DFT results

At the HSE level, trigonal F₆KRbTe (space group No. 143) shows a calculated max. energy gap near E_F of 6.241 eV and a calculated HOMO-LUMO energy gap ΔE_HL of 6.241 eV.
At the HSE level, the (001) face of tetragonal CaNi₄Sn₆ (space group No. 121) (d_slab = 14.0 Å) (remark: doubtful: it includes the strain energy of another functional's geometry) shows an E_surf of 0.52 J m⁻².
At the MEAM (force field) level, Co5Pd3 (space group Amm2) shows a v_t (polycrystal) of 3.617 km s⁻¹ and a Debye temperature from elastic constants of 516.8 K.
At the r²SCAN level, lead incorporated on the gallium sublattice (3-fold site) in hexagonal Ba₅Ga₅Sn (space group No. 187) (on 1 of 20 sublattice sites) shows a ΔE_sub of -0.04 eV.
At the DFT-LDA level, palladium incorporated on the gallium sublattice in 2H-GaS (on 1 of 16 sublattice sites) shows a calculated max. energy gap near E_F of 0.662 eV and a calculated HOMO-LUMO energy gap ΔE_HL of 0.000 eV. Experimentally, undoped GaS (hexagonal, P63/mmc) has a band gap of 2.59 eV (indirect).
According to vdW-DF2, the (100) face of orthorhombic GeHfMo (space group No. 62) (d_slab = 3.5 Å) has an average DOS within approximately ±0.2 eV of the Fermi level of 0.997 states/eV per atom.
According to r²SCAN, Ti6C2O (space group P42/mnm) has an average DOS within approximately ±0.4 eV of the Fermi level of 0.524 states/eV per atom.
According to r²SCAN, monoclinic C₅CrMo₂NNb₃ (space group No. 8) (remark: not the ground state) has a calculated bandgap of 0.00 eV.
According to vdW-DF2, nickel incorporated on the tin sublattice in cubic Nb₃Sn (on 1 of 8 sublattice sites) has an average DOS within approximately ±0.4 eV of the Fermi level of 1.261 states/eV per atom.
According to BEEF-vdW, cubic Cd₄LuNi₁₆Y₃ (space group No. 215) has a mean atomic volume of 14.7 Å³ per atom.
At the r²SCAN level, Nb (space group Im-3m) shows an average DOS within approximately ±0.4 eV of the Fermi level of 1.400 states/eV per atom.
According to GGA-PBEsol, the (100) face of tetragonal Ni₆SnTe₂ (space group No. 107) (d_slab = 5.6 Å) has a calculated bandgap of 0.00 eV.
According to HSE, a neutral O interstitial in Ta5NbAs3P3 (space group P3m1) (36-atom cell, from the pure elements) (remark: doubtful: it includes the strain energy of another functional's geometry) has a defect formation enthalpy ΔH_f of -2.03 eV.
At the vdW-DF3-opt2 level, the (100) face of monoclinic Cs₂Hg₂SnTe₄ (space group No. 12) (d_slab = 8.1 Å) shows an ionization energy of 4.68 eV.
At the DFT-LDA level, bismuth incorporated on the vanadium sublattice (next to 6 S) in trigonal MoS₃SeV (space group No. 156) (on 1 of 6 sublattice sites) shows an average DOS within approximately ±0.4 eV of the Fermi level of 0.289 states/eV per atom, a near-E_F spin polarization of -11.52 %, a net spin magnetic moment per cell of 2.416 μB and a highest spin moment of any atom of 0.867 μB.
According to GGA-PBEsol, the (001) surface of BaIrP (space group Cmce) (11.5 Å film) has a work function φ of 4.02 eV.
At the rigid-ion Morse (force field) level, cubic Ca₂GeO₆Si (space group No. 225) shows a compression modulus of 224 GPa.
At the GGA-PBEsol level, the (11-20) surface of corundum-type In2O3 (space group R-3c) (8.3 Å film) shows an E_surf of 1.36 J m⁻².
At the r²SCAN+SOC level, the (101̄1) face of hexagonal Si₂Y (space group No. 191) (d_slab = 10.4 Å) (remark: doubtful: it includes the strain energy of another functional's geometry) shows an E_surf of 0.61 J m⁻².
According to SOGGA, a neutral vacancy on the nickel sublattice (next to 4 Ni and 8 Pt) in monoclinic GaNi₃Pt₄ (space group No. 12) (32-atom host supercell, chemical potentials taken from the elemental phases) (remark: doubtful: it includes the strain energy of another functional's geometry) has a defect formation enthalpy ΔH_f of 1.40 eV.
According to r²SCAN, tantalum incorporated on the thorium sublattice in rhombohedral FNTh (space group No. 166) (on 1 of 8 sublattice sites) has a net spin magnetic moment per cell of 1 μB and a highest spin moment of any atom of 0.043 μB.
At the r²SCAN+D3(BJ) level, the (010) face of monoclinic Cd₃S₃SeZn (space group No. 8) (d_slab = 6.1 Å) shows an electron affinity of 3.79 eV.
According to r²SCAN, triclinic Al₅Ga₂P₂Sb₆Si (space group No. 1) (dopants on mutually distant sites) has a d_min(Si–Si) of 5.746 Å.
At the GGA-PBEsol level, the (110) face of tetragonal CoTi₂Zn (space group No. 123) (d_slab = 6.3 Å) shows a net magnetic moment μ of 0.11 μ_B/atom.